Calculated properties

The band of the rock of CH3 bonded to C (mixed with the C-C stretch of CH3 bonded to C; the 2nd highest in wavenumber of 3 such; one mode per cell) at the reacting site after the step O-H* + SiMe3(OEt) → O-SiMe2(OEt)* + CH4 on amorphous SiO2 with 4.1 OH per nm² (1.5 nm² cell) was studied in r2SCAN+rVV10 (remark: one small patch, and a learned potential made the glass; the product may have lower forms), where its fraction of the band's vibrational character from the assigned motion equals 47 %.